compound & space group & functional & volume per atom [Å3/atom] \\
\hline
TiLi$_4$S$_4$ & I$\bar{4}$2m, no. 121 & DFT-r2SCAN & 20.7 \\